BaSr3Zn4In4 (space group Pm) was studied in PET-OMat-S (machine-learned potential), where its formation enthalpy equals -0.4 eV/atom. VFeSb (space group F-43m) (-2.4% biaxial strain in the (001) plane) was studied in DFT-PBEsol, where its calculated E$_{gap}$ equals 0.2 eV. Within vdW-DF2, Rb$_{2}$RuClBr$_{5}$ (space group No. 107) is found to have a magnetization M of 0.2 μB/atom. Cu2Sc2SO3 (space group Cm) was studied in optPBE-vdW, where its calculated direct gap E$_{g}$,dir equals 1.498 eV. Ba$_{2}$PSbO$_{6}$ (space group No. 225) was studied in DFT-PBEsol, where its Debye temperature derived from elastic moduli equals 469.9 K. TiSnTeSSe$_{2}$ (space group No. 1) was studied in DFT-HSE06 (remark: doubtful: it includes the strain energy of another functional's geometry), where its energy of mixing ΔE$_{mix}$ (reference states: TiSnS$_{2}$Se$_{2}$ and TiSnTe$_{2}$Se$_{2}$, both in space group C2) equals 2.410 meV atom⁻¹. Within r2SCAN+D3(BJ)-ATM, SrMgPtGe$_{2}$ (space group No. 119) (+0.75% biaxial strain in the (001) plane) is found to have an electronic DOS in a window of about ±0.2 eV centered on the Fermi energy of 0.317 states/eV per atom, a strain energy E$_{s}$ of 1.060 meV atom⁻¹ and a mean in-plane stress (negative in compression) of 1.023 GPa. Within DFT-r2SCAN, PdAu$_{2}$In (space group No. 216) is found to have a formation enthalpy of -0.3 eV/atom. cesium hexafluoroosmate(V) (space group No. 166) was studied in vdW-DF-C09, where its average volume per atom equals 17 Å^3/atom. Within DFT-r2SCAN, La$_{2}$TaNb$_{3}$Ru$_{6}$ (space group No. 107) is found to have an electronic DOS in a window of about ±0.4 eV centered on the Fermi energy of 0.583 states/eV per atom and a highest phonon frequency at q = 0 for the cell used in the calculation of 259.0 cm-1. Within DFT-PBEsol, Au$_{4}$SnSiBi$_{4}$ (space group No. 6) (+1.5% biaxial strain in the (001) plane) is found to have a longest Si–neighbour distance in the first coordination sphere of 2.510 Å and a strain component in the direction normal to (001) of -2.125 %. VTaO$_{4}$ (space group No. 109) was studied in DFT-PBEsol, where its calculated E$_{gap}$ equals 0.0 eV.